* Pb2K2O3 (I2_13, #199): an optimally tuned hybrid (PBE-based) tuned short-range Hartree–Fock exchange fraction 23.9 %, ⟨r²⟩ − ⟨r⟩² of the Wannier function used for tuning 4.26 Å²
* V7O13 (P-1, #2): r2SCAN+U+rVV10 net spin moment 0.5 Bohr magnetons per atom